formula, system, theory, remark, total energy minus the energies of bulk rutile (P42/mnm) and isolated H2O at 0 K [meV per cation], total energy of the uncleaved crystal relative to that of bulk rutile (space group P42/mnm) [meV per cation]
a free-standing (101) film of 4 cation layers cut from anatase (I41/amd) TiO2, "2×1 cell, with 2 H2O taken up on each face per 39 Å² cell", LDA on r2SCAN+rVV10 geometries, not checked against measurements; these methods wrongly put other TiO2 phases below rutile, -74.7, -35.8